Relaxed structures from a DFT study of these cases:
- N on As's site with added H near the interface of Al2O3 on As-terminated In0.5Ga0.5As(001)
- N on As's site near the interface of Al2O3 on As-terminated In0.5Ga0.5As(001)

They can include metastable forms and reference structures, such as a clean host or a free molecule. Learned potentials proposed many of the starting structures, and made any amorphous part.

A periodic cell (Al58As55Ga24H5In24NO81, charge -1), relaxed in r2SCAN:
248
Lattice="11.849 0 0 0 11.7451 0 -0.5169 -0.4714 31.2563" pbc="T T T"
As 0.959 0.752 0.233
As 7.934 2.075 0.22
As 4.144 4.711 0.197
As 8.128 7.734 0.265
As 10.658 4.831 0.403
H 5.248 5.741 0.384
As 0.677 6.502 0.484
As 3.488 9.363 0.632
As 9.613 9.697 0.643
In 11.821 2.761 1.58
In 5.807 8.721 1.569
Ga 2.671 11.473 1.617
Ga 8.532 0.007 1.746
In 5.739 2.952 1.691
Ga 2.636 5.717 1.902
Ga 9.023 5.935 1.874
In 11.708 8.608 1.895
As 4.133 1.309 3.033
As 10.1 1.381 3.121
As 7.409 4.413 3.141
As 4.199 7.19 3.196
As 7.273 10.174 3.225
As 1.439 4.121 3.315
As 1.414 10.133 3.32
As 10.157 7.281 3.531
Ga 8.719 2.82 4.611
Ga 2.875 2.73 4.7
In 5.733 5.723 4.719
Ga 2.83 8.641 4.703
In 11.607 11.62 4.696
In 5.684 11.667 4.668
In 11.745 5.646 4.807
Ga 8.673 8.747 4.792
As 7.36 1.343 6.121
As 1.45 1.296 6.153
As 4.197 4.202 6.2
As 10.06 4.217 6.193
As 1.484 7.182 6.203
As 7.307 7.229 6.196
As 4.157 10.151 6.173
As 10.066 10.168 6.233
Ga 8.699 5.739 7.631
In -0.125 2.777 7.653
In 5.806 2.769 7.681
Ga 2.825 5.701 7.653
In 5.745 8.708 7.698
In 11.696 8.652 7.663
Ga 2.792 11.59 7.659
Ga 8.7 11.626 7.661
As 4.185 1.304 9.133
As 10.104 1.31 9.103
As 1.456 4.268 9.14
As 7.364 4.287 9.137
As 4.159 7.18 9.121
As 10.067 7.182 9.114
As 1.446 10.124 9.135
As 7.366 10.154 9.173
Ga 8.77 2.801 10.549
In -0.15 -0.146 10.602
Ga 2.864 2.814 10.605
In 5.741 5.744 10.63
In 11.643 5.705 10.606
Ga 2.792 8.623 10.608
Ga 8.717 8.629 10.646
In 5.768 -0.135 10.668
As 1.46 1.374 12.017
As 7.401 1.422 12.057
As 10.131 4.15 12.096
As 7.374 7.098 12.14
As 1.381 7.163 12.057
As 4.224 10.03 12.058
As 10.107 10.131 12.064
As 4.2 4.274 12.163
Ga 2.864 -0.133 13.363
Ga 8.789 -0.046 13.479
In -0.044 2.795 13.645
Ga 8.659 5.452 13.583
Ga 2.72 5.729 13.585
In -0.209 8.61 13.572
In 5.976 2.947 13.661
In 5.808 8.591 13.659
As 4.232 1.322 14.844
N 7.613 4.171 14.807
As 1.397 10.301 14.832
As 9.928 7.051 14.947
As 7.463 10.256 14.903
As 4.094 7.107 15.015
As 10.141 1.368 15.079
As 1.467 4.245 15.233
H 7.044 4.802 15.384
Ga 8.611 3.039 16.134
Ga 2.878 8.925 16.256
In 5.723 -0.17 16.382
Ga 8.715 8.705 16.398
Ga 2.828 2.442 16.551
In -0.259 5.806 16.558
In -0.17 -0.239 16.658
As 6.488 7.933 17.499
As 0.804 8.021 17.528
H 8.578 0.605 17.582
As 7.375 1.528 17.645
In 4.168 6.282 17.627
As 2.042 0.51 17.817
As 4.603 3.361 17.941
As 10.613 9.421 17.93
As 4.708 9.7 17.889
As 9.948 4.54 18.206
H 1.121 7.77 18.985
Al 2.967 3.988 19.45
O 9.554 -0.212 19.701
O 1.363 4.685 19.749
Al -0.21 3.759 19.834
O 6.859 5.915 19.839
O -0.033 1.971 19.948
Al 6.881 7.867 19.887
Al 8.616 5.74 19.954
Al 1.553 1.075 20.107
Al 7.468 1.797 20.104
O 6.899 9.627 20.219
O 4.452 0.419 20.319
O 8.751 7.512 20.387
Al 10.374 1.06 20.471
O 9.124 2.358 20.496
Al 8.282 10.696 20.484
Al 5.548 10.855 20.533
Al 4.497 2.085 20.554
O 2.654 2.525 20.708
O 6.143 2.855 20.666
O 3.794 5.122 20.657
O 7.074 0.217 20.818
Al 5.452 5.756 20.887
Al 2.101 5.862 21.043
O 5.425 7.523 21.093
O 1.098 -0.102 21.296
O 2.601 7.539 21.417
O 11.119 3.876 21.569
O 8.736 4.981 21.585
O 0.351 6.414 21.595
Al 9.813 8.278 21.64
O -0.337 8.914 21.851
O 9.105 9.913 21.852
Al 9.316 3.34 21.994
Al 4.119 8.339 21.992
O 4.686 10.063 21.972
O 10.467 0.754 22.257
O 4.42 2.692 22.433
Al 6.165 3.334 22.422
O 6.238 5.145 22.415
Al 1.047 7.865 22.396
Al 0.624 10.414 22.373
O 1.938 4.767 22.497
O 7.789 2.57 22.638
Al 2.687 3.179 22.602
Al 0.152 5.002 22.608
Al 7.914 5.917 22.896
O 9.265 7.19 22.973
O 1.896 9.41 23.044
Al 9.718 10.893 23.186
Al 11.401 1.855 23.308
O 1.232 2.415 23.273
Al 4.77 11.002 23.529
O 5.873 0.757 23.725
O 10.09 3.008 23.654
O 4.084 7.739 23.705
O 11.384 10.761 23.814
O 8.446 0.042 23.992
Al 7.448 1.503 23.997
O 3.51 0.533 24.082
O 1.218 7.297 24.095
O 7.078 7.073 24.225
O 6.108 3.156 24.294
O 11.417 5.184 24.301
O 6.108 10.017 24.333
Al 4.61 1.969 24.372
O 8.307 4.874 24.365
Al 2.566 8.574 24.55
O 9.037 9.455 24.51
O 3.211 3.305 24.578
Al 8.795 7.733 24.61
Al 5.379 7.198 24.762
O 3.745 9.988 24.826
Al 9.941 4.299 24.872
Al 7.689 10.458 24.923
O -0.051 1.435 25.003
Al 6.665 4.646 25.065
Al 1.531 2.423 25.154
O 5.101 5.492 25.241
Al 0.82 6.048 25.311
Al -0.141 -0.254 25.384
Al 3.002 -0.274 25.637
O 7.888 1.677 25.792
Al 3.593 4.616 25.764
O 2.489 5.92 25.929
O 1.338 10.761 25.93
O 9.555 6.991 25.955
Al 5.292 9.864 25.952
O 4.922 1.98 26.227
O 0.984 3.731 26.193
O 2.435 1.324 26.252
O 5.31 8.106 26.296
O 2.228 8.457 26.314
O 9.852 3.466 26.427
O 10.31 0.047 26.471
Al 9.519 1.675 26.573
O 7.088 10.268 26.566
Al 6.537 2.347 26.726
O 6.808 4.111 26.721
O 0.301 6.696 26.897
O 4.393 11.124 26.856
Al 10.599 7.547 27.221
O 11.143 9.249 27.261
Al 1.134 9.57 27.332
O 3.5 3.865 27.423
Al 3.495 2.045 27.493
Al 2.15 6.997 27.452
Al 1.101 3.669 27.938
Al 5.204 7.632 28.028
Al 10.612 10.825 27.973
O 3.831 6.541 28.242
Al 7.669 10.035 28.23
O 9.368 1.942 28.349
Al 9.685 3.717 28.271
Al 6.749 4.853 28.318
O 6.884 2.041 28.399
O 6.584 6.588 28.409
O 8.372 8.482 28.383
O 0.449 11.137 28.376
O 1.834 2.14 28.588
Al 4.736 11.231 28.617
O 11.347 4.115 28.652
O 8.457 4.918 28.743
O 1.685 5.29 28.69
O 1.769 8.453 28.654
O 9.034 11.124 28.699
O 10.336 6.767 28.82
O 4.699 9.169 28.769
O 4.436 1.351 28.873
Al 3.611 4.897 28.948
O 6.531 11.194 28.984
Al 8.43 6.868 29.077
Al 7.987 0.822 29.174
O 5.413 4.109 29.192
O 2.965 11.045 29.171
Al 1.546 0.473 29.33
Al -0.085 5.739 29.323
Al 3.058 9.283 29.574
Al 5.655 2.364 29.672
H 9.521 9.427 30.47

A periodic cell (Al58As55Ga24H5In24NO81, net moment 1 μB), relaxed in r2SCAN:
248
Lattice="11.849 0 0 0 11.7451 0 -0.5169 -0.4714 31.2563" pbc="T T T"
As 0.953 0.71 0.231
As 4.132 4.67 0.189
As 7.955 2.054 0.252
As 8.13 7.704 0.262
As 10.644 4.769 0.391
H 5.238 5.691 0.409
As 0.661 6.446 0.486
As 3.491 9.319 0.626
As 9.618 9.662 0.642
In 11.809 2.709 1.577
In 5.81 8.677 1.554
Ga 2.666 11.423 1.608
In 5.73 2.897 1.676
Ga 8.535 11.705 1.742
Ga 2.624 5.659 1.896
Ga 9.015 5.879 1.855
In 11.703 8.552 1.886
As 4.131 1.25 3.016
As 10.102 1.321 3.117
As 7.4 4.357 3.12
As 4.201 7.132 3.173
As 7.28 10.114 3.215
As 1.436 4.058 3.305
As 1.413 10.072 3.303
As 10.152 7.218 3.513
Ga 8.709 2.759 4.578
In 5.684 11.606 4.641
Ga 2.874 2.661 4.678
In 5.729 5.659 4.694
Ga 2.83 8.575 4.67
In 11.608 11.55 4.676
In 11.738 5.582 4.782
Ga 8.672 8.676 4.773
As 1.462 1.214 6.13
As 7.361 1.279 6.092
As 4.162 10.079 6.137
As 4.203 4.128 6.175
As 10.058 4.139 6.158
As 1.489 7.11 6.169
As 7.317 7.143 6.175
As 10.075 10.09 6.21
In 11.722 2.696 7.599
Ga 2.826 5.625 7.607
Ga 8.708 5.645 7.6
In 5.745 8.626 7.644
In 11.705 8.57 7.63
Ga 2.804 11.502 7.629
Ga 8.707 11.557 7.608
In 5.804 2.689 7.654
As 4.197 1.204 9.112
As 10.124 1.218 9.056
As 1.459 4.178 9.079
As 7.369 4.197 9.113
As 4.158 7.105 9.074
As 10.099 7.072 9.079
As 1.467 10.028 9.11
As 7.376 10.071 9.098
Ga 2.845 2.72 10.535
Ga 8.785 2.695 10.49
Ga 8.723 8.542 10.532
In -0.156 5.61 10.575
In 5.732 5.668 10.57
Ga 2.813 8.533 10.583
In -0.13 11.511 10.556
In 5.795 11.496 10.621
As 1.471 1.277 11.986
As 7.474 1.254 11.998
As 10.155 4.049 12.025
As 7.357 7.085 12.036
As 4.247 9.936 12.047
As 10.154 9.966 11.967
As 4.183 4.164 12.067
As 1.445 7.049 12.062
Ga 2.903 -0.202 13.341
Ga 8.637 5.408 13.368
Ga 8.867 11.5 13.396
In 5.981 2.807 13.458
In -0.191 8.484 13.53
In -0.095 2.663 13.61
Ga 2.755 5.564 13.575
In 5.819 8.508 13.659
N 7.369 4.287 14.432
H 6.67 5.028 14.568
As 4.264 1.272 14.798
As 1.507 10.114 14.781
As 9.908 6.943 14.863
As 7.482 10.178 14.891
As 10.305 0.977 14.962
As 4.144 6.95 15.064
As 1.387 4.162 15.182
Ga 8.824 8.666 16.319
Ga 2.951 8.801 16.297
In 5.82 -0.129 16.374
Ga 2.765 2.424 16.417
Ga 7.555 4.075 16.486
In 11.515 5.725 16.542
In -0.018 11.349 16.637
In 5.56 5.743 17.022
H 8.751 1.181 17.29
As 7.375 1.761 17.542
As 0.822 7.903 17.505
As 6.567 8.095 17.599
As 2.131 0.51 17.818
As 4.433 3.429 17.895
As 10.678 9.344 17.941
As 4.696 9.75 17.868
As 9.9 4.62 18.305
H 1.122 7.588 18.956
Al 2.91 4.027 19.506
O 9.56 -0.151 19.657
O 1.334 4.76 19.779
O -0.035 2.038 19.924
Al -0.243 3.835 19.869
O 6.851 5.98 19.865
Al 7.455 1.887 20.037
Al 8.626 5.822 20.011
Al 6.883 7.937 19.981
Al 1.536 1.123 20.089
O 4.449 0.465 20.314
O 6.894 9.705 20.251
Al 10.362 1.129 20.451
O 9.105 2.419 20.502
O 8.715 7.593 20.455
Al 8.291 10.779 20.471
O 3.773 5.245 20.577
Al 5.567 10.932 20.582
Al 4.484 2.107 20.655
O 2.659 2.575 20.703
O 6.111 2.91 20.664
O 7.08 0.307 20.774
Al 5.438 5.821 20.911
Al 2.079 5.93 21.071
O 5.406 7.589 21.115
O 1.097 -0.053 21.281
O 2.585 7.605 21.424
O 11.12 3.904 21.614
O 8.727 5.038 21.63
O 0.343 6.46 21.636
Al 9.802 8.352 21.69
O 9.108 10 21.848
O -0.342 8.972 21.866
Al 9.302 3.385 22.017
Al 4.096 8.408 22.019
O 4.687 10.128 21.994
O 10.462 0.827 22.243
O 4.408 2.748 22.445
Al 6.165 3.39 22.435
O 6.216 5.199 22.428
Al 1.033 7.923 22.421
Al 0.629 10.473 22.377
O 1.954 4.822 22.511
Al 0.153 5.042 22.644
O 7.776 2.626 22.651
Al 2.685 3.238 22.684
Al 7.908 5.974 22.94
O 9.274 7.243 23.006
O 1.9 9.466 23.053
Al 9.718 10.975 23.184
Al 11.385 1.915 23.323
O 1.22 2.472 23.298
Al 4.77 11.051 23.56
O 5.868 0.811 23.719
O 10.067 3.055 23.686
O 4.075 7.784 23.719
O 11.384 10.831 23.807
O 8.445 0.106 24
Al 7.44 1.562 24.016
O 3.51 0.58 24.104
O 1.205 7.361 24.117
O 7.074 7.142 24.226
O 6.096 3.199 24.304
O 11.418 5.223 24.332
Al 4.615 2.005 24.413
O 8.289 4.925 24.404
O 6.114 10.08 24.353
O 9.044 9.516 24.511
O 3.212 3.346 24.594
Al 8.795 7.797 24.636
Al 2.562 8.628 24.572
Al 5.375 7.239 24.773
O 3.75 10.031 24.839
Al 9.93 4.347 24.907
Al 7.699 10.517 24.94
O -0.06 1.474 25.014
Al 6.654 4.669 25.104
Al 1.514 2.449 25.188
O 5.1 5.533 25.259
Al 0.807 6.115 25.334
Al -0.146 -0.217 25.395
Al 3.001 -0.24 25.658
O 7.876 1.712 25.816
Al 3.586 4.66 25.789
O 2.476 5.959 25.939
O 1.336 10.79 25.925
O 9.557 7.04 25.97
Al 5.304 9.904 25.973
O 4.926 2.009 26.25
O 0.985 3.754 26.224
O 2.435 1.356 26.273
O 5.313 8.145 26.305
O 2.236 8.495 26.332
O 10.305 0.084 26.482
O 9.844 3.503 26.454
Al 9.514 1.712 26.594
O 7.101 10.3 26.58
Al 6.535 2.368 26.775
O 6.795 4.131 26.752
O 0.296 6.743 26.925
O 4.396 11.16 26.872
Al 10.586 7.594 27.25
O 11.143 9.291 27.275
Al 1.134 9.607 27.345
O 3.506 3.896 27.437
Al 3.493 2.075 27.522
Al 2.151 7.033 27.474
Al 1.105 3.696 27.966
Al 5.208 7.662 28.036
Al 10.62 10.867 27.989
Al 7.682 10.058 28.245
Al 9.688 3.742 28.308
Al 6.75 4.884 28.343
O 3.835 6.571 28.251
O 9.37 1.966 28.37
O 6.888 2.072 28.443
O 6.587 6.62 28.411
O 8.389 8.503 28.383
O 0.464 11.177 28.369
O 1.844 2.169 28.614
Al 4.743 11.255 28.635
O 11.353 4.145 28.667
O 1.691 5.326 28.698
O 1.766 8.487 28.667
O 9.043 11.147 28.721
O 8.458 4.948 28.757
O 10.338 6.797 28.84
O 4.706 9.2 28.775
O 4.444 1.377 28.891
Al 3.616 4.927 28.963
O 6.539 11.216 28.995
Al 8.434 6.89 29.088
Al 7.991 0.84 29.201
O 5.416 4.142 29.215
O 2.975 11.069 29.193
Al 1.555 0.494 29.349
Al -0.075 5.774 29.32
Al 3.065 9.304 29.584
Al 5.648 2.396 29.709
H 9.524 9.393 30.469

A periodic cell (Al58As55Ga24H5In24NO81, net moment 1 μB), relaxed in r2SCAN:
248
Lattice="11.849 0 0 0 11.7451 0 -0.5169 -0.4714 31.2563" pbc="T T T"
As 0.892 0.683 0.203
As 4.125 4.679 0.222
As 8.094 7.718 0.24
As 7.958 2.044 0.256
As 10.601 4.767 0.407
H 5.233 5.693 0.459
As 0.624 6.441 0.528
As 3.416 9.289 0.627
As 9.577 9.668 0.644
In 11.762 2.689 1.568
In 5.742 8.682 1.561
Ga 2.598 11.406 1.604
In 5.693 2.878 1.693
Ga 8.494 11.706 1.755
Ga 2.587 5.657 1.917
Ga 8.96 5.886 1.853
In 11.646 8.555 1.906
As 4.06 1.244 3.01
As 10.05 1.327 3.128
As 7.344 4.361 3.128
As 4.14 7.139 3.193
As 7.215 10.123 3.209
As 1.376 4.051 3.3
As 1.35 10.078 3.319
As 10.08 7.225 3.52
Ga 8.647 2.765 4.591
In 5.608 11.604 4.643
Ga 2.8 2.659 4.681
In 5.657 5.657 4.707
Ga 2.759 8.577 4.69
In 11.537 11.553 4.692
In 11.667 5.576 4.776
Ga 8.594 8.687 4.776
As 1.373 1.234 6.136
As 7.277 1.286 6.093
As 4.081 10.09 6.148
As 4.105 4.141 6.177
As 9.978 4.16 6.168
As 1.395 7.117 6.173
As 7.227 7.169 6.174
As 9.98 10.109 6.216
In 5.713 2.707 7.644
In 11.627 2.708 7.617
Ga 2.717 5.629 7.622
Ga 8.611 5.674 7.599
In 11.602 8.58 7.628
Ga 2.707 11.518 7.623
Ga 8.61 11.57 7.631
In 5.661 8.645 7.666
As 4.085 1.239 9.087
As 10.008 1.255 9.077
As 1.331 4.205 9.114
As 7.27 4.223 9.095
As 4.062 7.112 9.068
As 9.975 7.114 9.085
As 1.351 10.056 9.091
As 7.275 10.097 9.139
Ga 2.73 2.723 10.534
Ga 8.666 2.745 10.516
Ga 2.694 8.549 10.539
In 11.506 5.621 10.599
In 5.635 5.674 10.567
Ga 8.62 8.561 10.593
In 11.601 11.527 10.552
In 5.684 11.572 10.615
As 1.332 1.309 11.985
As 7.297 1.374 12.025
As 1.295 7.086 12.001
As 4.11 9.991 11.967
As 10.008 10.054 12.012
As 9.921 4.138 12.106
As 4.09 4.166 12.057
As 7.234 7.06 12.086
Ga 2.762 11.54 13.296
Ga 8.702 -0.109 13.409
Ga 2.632 5.595 13.452
In 11.545 8.528 13.494
In 11.603 2.722 13.56
In 5.851 2.923 13.611
Ga 8.339 5.389 13.622
In 5.69 8.594 13.553
As 4.175 1.209 14.756
As 1.361 10.164 14.771
As 7.37 10.202 14.847
N 7.187 4.273 14.855
As 4.003 7.021 14.88
As 9.807 6.961 14.859
As 9.956 1.315 15.019
As 1.355 4.16 15.092
Ga 8.304 3.054 15.97
In 5.726 5.518 16.241
Ga 2.851 8.806 16.228
Ga 8.729 8.694 16.265
Ga 2.797 2.456 16.37
In -0.248 5.831 16.374
In 5.615 11.467 16.373
In -0.19 -0.232 16.521
H 9.219 3.88 17.163
H 8.468 0.559 17.541
As 6.617 7.833 17.456
As 0.726 8.019 17.473
As 7.246 1.463 17.631
As 4.601 3.524 17.628
As 2.054 0.509 17.686
As 4.678 9.464 17.81
As 10.569 9.458 17.84
As 10.216 4.89 18.441
H 0.973 7.623 18.914
Al 3.119 4.025 19.367
O 9.68 -0.106 19.707
O 1.531 4.748 19.76
O 0.049 2.096 19.859
Al -0.039 3.879 19.94
O 6.99 5.94 19.857
Al 6.973 7.895 19.884
Al 1.595 1.114 19.964
Al 7.475 1.842 20.076
Al 8.739 5.839 20.085
O 6.999 9.685 20.104
O 4.578 0.369 20.299
Al 10.423 1.259 20.378
O 2.825 2.502 20.392
Al 8.406 10.741 20.41
O 9.12 2.499 20.462
O 3.921 5.211 20.527
O 8.788 7.615 20.49
Al 5.717 10.885 20.628
O 6.102 2.825 20.701
Al 4.5 1.981 20.755
O 7.21 0.248 20.861
Al 5.563 5.788 20.866
Al 2.24 5.895 21.035
O 5.53 7.562 21.076
O 1.117 -0.02 21.212
O 2.704 7.584 21.387
O 0.465 6.423 21.588
O 11.296 3.823 21.705
O 8.838 5.032 21.679
Al 9.85 8.37 21.762
O -0.267 8.942 21.816
O 9.183 10.041 21.869
Al 4.221 8.365 21.996
O 4.826 10.079 22.009
Al 9.351 3.367 22.066
O 10.501 1.056 22.204
Al 1.133 7.917 22.344
Al 0.701 10.468 22.297
O 6.284 5.154 22.402
O 4.398 2.711 22.473
Al 6.201 3.347 22.458
O 2.103 4.877 22.538
O 7.828 2.579 22.662
Al 0.283 5.07 22.674
Al 2.818 3.362 22.945
Al 7.937 5.949 22.955
O 9.301 7.232 23.045
O 1.977 9.479 22.987
Al 9.828 11.269 22.958
Al -0.38 2.127 23.298
O 1.338 2.549 23.371
Al 4.856 11.017 23.577
O 5.937 0.794 23.716
O 4.146 7.764 23.703
O 11.395 10.871 23.67
O 10.102 3.169 23.755
O 8.538 0.032 24.003
Al 7.521 1.501 24.028
O 3.587 0.555 24.131
O 1.283 7.386 24.058
O 6.116 3.189 24.309
O -0.312 5.245 24.346
O 7.097 7.088 24.257
O 8.294 4.911 24.417
O 6.199 10.061 24.369
Al 4.693 1.957 24.479
Al 2.624 8.64 24.529
O 3.316 3.346 24.702
Al 8.828 7.653 24.727
Al 5.411 7.226 24.803
O 9.094 9.325 24.825
O 3.819 10.009 24.827
O -0.031 1.463 24.942
Al 9.972 4.505 25.002
Al 7.813 10.422 24.968
Al 6.68 4.648 25.131
Al -0.139 -0.237 25.295
Al 1.53 2.392 25.268
O 5.135 5.526 25.307
Al 0.865 6.211 25.315
Al 3.04 -0.285 25.662
O 7.943 1.699 25.804
O 1.342 10.753 25.839
Al 3.645 4.662 25.886
O 9.673 6.724 25.945
O 2.494 5.925 25.95
Al 5.378 9.901 25.99
O 2.485 1.301 26.305
O 4.992 1.951 26.288
O 1.011 3.659 26.311
O 5.354 8.141 26.328
O 2.277 8.47 26.291
O 10.369 0.087 26.451
O 9.882 3.529 26.488
Al 9.586 1.727 26.584
O 7.121 10.336 26.601
Al 6.603 2.326 26.792
O 6.819 4.095 26.775
O 0.344 6.762 26.915
O 4.411 11.106 26.897
Al 10.593 7.532 27.247
O 11.16 9.24 27.237
Al 1.149 9.568 27.292
O 3.561 3.859 27.494
Al 2.178 7.017 27.481
Al 3.536 2.032 27.564
Al 10.668 10.835 27.936
Al 1.125 3.647 28.037
Al 5.226 7.639 28.055
O 3.859 6.533 28.249
Al 7.744 10.009 28.229
Al 9.718 3.719 28.34
O 8.471 8.433 28.272
O 0.519 11.124 28.324
O 9.421 1.935 28.366
Al 6.772 4.857 28.367
O 6.607 6.595 28.418
O 6.944 2.018 28.453
O 1.8 8.473 28.632
O 1.894 2.122 28.654
O -0.469 4.101 28.739
O 1.709 5.298 28.731
O 9.1 11.102 28.696
Al 4.788 11.207 28.664
O 8.48 4.928 28.774
O 10.377 6.75 28.847
O 4.722 9.164 28.812
O 4.502 1.332 28.915
Al 3.64 4.903 29.012
O 6.594 11.145 29.025
Al 8.467 6.858 29.093
Al 8.046 0.787 29.209
O 3.013 11.05 29.228
O 5.461 4.103 29.259
Al 1.574 0.442 29.357
Al -0.052 5.735 29.377
Al 3.068 9.285 29.593
Al 5.709 2.353 29.723
H 9.498 9.415 30.476

A periodic cell (Al58As55Ga24H5In24NO81, charge +1), relaxed in r2SCAN:
248
Lattice="11.849 0 0 0 11.7451 0 -0.5169 -0.4714 31.2563" pbc="T T T"
As 0.923 0.724 0.226
As 4.13 4.704 0.215
As 7.945 2.063 0.256
As 8.106 7.727 0.265
As 10.625 4.811 0.419
H 5.238 5.724 0.428
As 0.648 6.478 0.514
As 3.454 9.334 0.637
As 9.586 9.688 0.654
In 11.787 2.733 1.576
In 5.776 8.706 1.566
Ga 2.632 11.446 1.613
In 5.704 2.922 1.692
Ga 8.508 -0.011 1.759
Ga 2.607 5.695 1.915
Ga 8.988 5.923 1.877
In 11.674 8.591 1.897
As 4.087 1.286 3.027
As 10.067 1.365 3.131
As 7.362 4.395 3.132
As 4.163 7.175 3.199
As 7.236 10.157 3.225
As 1.399 4.095 3.312
As 1.376 10.112 3.32
As 10.117 7.271 3.533
Ga 8.664 2.807 4.59
Ga 2.826 2.702 4.688
In 5.686 5.696 4.709
Ga 2.784 8.615 4.692
In 5.636 11.645 4.652
In 11.563 11.591 4.685
In 11.702 5.625 4.787
Ga 8.63 8.737 4.783
As 1.397 1.27 6.142
As 7.304 1.328 6.11
As 4.133 4.185 6.191
As 9.992 4.216 6.166
As 1.429 7.163 6.196
As 7.263 7.21 6.177
As 4.106 10.13 6.157
As 10.015 10.158 6.236
In 11.629 2.747 7.586
Ga 2.758 5.675 7.635
Ga 8.654 5.742 7.612
In 11.635 8.626 7.645
Ga 2.731 11.554 7.628
Ga 8.645 11.625 7.643
In 5.74 2.751 7.651
In 5.69 8.677 7.656
As 4.113 1.279 9.1
As 10.033 1.32 9.101
As 1.313 4.255 9.084
As 7.305 4.279 9.099
As 4.114 7.151 9.095
As 10.009 7.177 9.131
As 1.384 10.099 9.118
As 7.326 10.108 9.137
Ga 2.682 2.761 10.473
Ga 8.716 2.854 10.524
Ga 2.742 8.59 10.55
In 5.732 5.75 10.592
In 11.544 5.67 10.626
In 5.721 11.559 10.58
In 11.622 11.577 10.557
Ga 8.665 8.625 10.658
As 1.36 1.342 12.001
As 7.397 1.373 11.997
As 4.006 4.285 11.954
As 1.342 7.141 12.022
As 4.155 10.021 12
As 10.042 10.162 12.081
As 9.973 4.198 12.173
As 7.313 7.096 12.175
In 5.372 2.463 13.114
Ga 2.722 11.505 13.311
Ga 8.768 -0.002 13.55
Ga 2.648 5.674 13.522
In 11.611 8.61 13.498
In -0.176 2.771 13.591
In 5.751 8.647 13.596
Ga 8.563 5.556 13.765
As 4.066 1.141 14.849
H 7.032 3.855 14.772
As 1.39 10.171 14.837
As 4.094 7.047 14.928
As 7.432 10.265 14.907
As 9.963 7.127 14.952
As 1.365 4.249 15.134
As 10.075 1.442 15.175
N 7.608 4.54 15.28
Ga 2.907 8.811 16.264
In 5.703 -0.193 16.415
Ga 2.78 2.58 16.401
Ga 8.65 3.219 16.42
Ga 8.826 8.811 16.361
In 5.791 5.644 16.451
In -0.256 5.838 16.528
In -0.099 -0.189 16.602
As 0.809 8.015 17.548
As 6.671 7.953 17.492
H 8.515 0.608 17.631
As 2.136 0.6 17.728
As 7.319 1.545 17.707
As 4.622 3.552 17.66
As 4.719 9.561 17.84
As 10.686 9.508 17.96
As 10.007 4.581 18.242
H 1.112 7.708 19
Al 3.062 3.988 19.376
O 9.619 -0.189 19.687
O 1.443 4.69 19.709
Al -0.128 3.774 19.842
O 6.903 5.916 19.814
O 0.019 1.99 19.916
Al 6.946 7.868 19.904
Al 1.601 1.084 20.025
Al 8.656 5.747 19.981
Al 7.469 1.797 20.167
O 6.968 9.646 20.156
O 4.549 0.357 20.3
O 8.793 7.519 20.394
Al 10.418 1.095 20.466
O 9.143 2.377 20.499
O 2.798 2.5 20.473
O 3.851 5.19 20.517
Al 8.366 10.704 20.476
Al 5.669 10.849 20.635
O 6.08 2.81 20.707
Al 4.489 1.961 20.78
O 7.161 0.205 20.908
Al 5.497 5.774 20.863
Al 2.159 5.863 21.008
O 5.482 7.544 21.072
O 1.175 -0.081 21.247
O 2.667 7.539 21.389
O 11.175 3.893 21.565
O 8.766 4.993 21.604
O 0.412 6.418 21.568
Al 9.874 8.278 21.65
O -0.274 8.925 21.818
O 9.163 9.912 21.844
Al 9.353 3.352 22.005
Al 4.17 8.343 22.003
O 4.775 10.057 22.015
O 10.525 0.786 22.247
Al 0.689 10.438 22.34
O 6.252 5.155 22.393
Al 1.112 7.883 22.362
O 4.382 2.692 22.489
Al 6.178 3.355 22.454
O 2.011 4.806 22.485
O 7.806 2.59 22.632
Al 0.201 5.027 22.611
Al 2.742 3.289 22.874
Al 7.94 5.929 22.922
O 9.314 7.193 22.976
O 1.97 9.428 23.006
Al 9.76 10.887 23.191
Al 11.435 1.877 23.326
O 1.266 2.465 23.332
Al 4.816 11.001 23.578
O 5.908 0.781 23.71
O 10.124 3.036 23.66
O 4.129 7.738 23.708
O 11.437 10.763 23.785
O 8.498 0.057 23.99
Al 7.492 1.509 23.998
O 3.558 0.536 24.127
O 1.256 7.331 24.066
O 7.114 7.102 24.207
O 6.116 3.176 24.3
O -0.38 5.198 24.305
O 8.324 4.879 24.385
O 6.164 10.052 24.373
Al 4.661 1.952 24.451
Al 2.606 8.594 24.549
O 9.088 9.473 24.503
Al 8.836 7.751 24.611
O 3.254 3.332 24.656
Al 5.423 7.209 24.778
O 3.794 9.986 24.843
Al 9.977 4.323 24.897
O -0.032 1.408 25.005
Al 7.752 10.482 24.958
Al 6.697 4.633 25.117
Al 1.515 2.388 25.247
O 5.144 5.507 25.276
Al 0.831 6.13 25.305
Al -0.123 -0.286 25.384
Al 3.04 -0.289 25.675
O 7.91 1.677 25.798
Al 3.635 4.649 25.841
O 2.481 5.908 25.933
O 9.592 6.989 25.945
O 1.37 10.747 25.918
Al 5.352 9.869 25.991
O 2.474 1.307 26.294
O 4.964 1.971 26.268
O 0.977 3.678 26.268
O 5.357 8.111 26.313
O 2.257 8.446 26.309
O 9.873 3.47 26.44
O 10.328 0.038 26.472
Al 9.546 1.674 26.589
O 7.148 10.271 26.594
Al 6.577 2.325 26.78
O 6.829 4.09 26.761
O 0.312 6.728 26.894
O 4.434 11.116 26.883
Al 10.599 7.56 27.244
O 11.163 9.258 27.26
Al 1.157 9.561 27.332
Al 3.516 2.043 27.55
O 3.536 3.864 27.465
Al 2.158 6.99 27.472
Al 1.11 3.66 28.001
Al 5.224 7.625 28.046
Al 10.648 10.832 27.989
O 3.852 6.527 28.237
Al 9.706 3.711 28.298
Al 7.718 10.02 28.26
O 9.397 1.934 28.361
O 6.92 2.026 28.444
Al 6.77 4.848 28.356
O 6.605 6.585 28.423
O 8.43 8.462 28.368
O 0.491 11.138 28.364
O 1.873 2.137 28.633
O 11.36 4.106 28.703
O 1.692 5.303 28.707
O 1.79 8.451 28.652
O 9.075 11.116 28.729
Al 4.77 11.217 28.652
O 8.48 4.916 28.759
O 10.361 6.76 28.835
O 4.718 9.159 28.789
O 4.475 1.34 28.905
Al 3.633 4.9 28.989
O 6.568 11.17 29.012
Al 8.456 6.858 29.097
Al 8.021 0.804 29.215
O 5.441 4.103 29.234
O 2.995 11.042 29.196
Al 1.569 0.46 29.357
Al -0.074 5.736 29.361
Al 3.072 9.277 29.588
Al 5.685 2.357 29.714
H 9.495 9.428 30.483
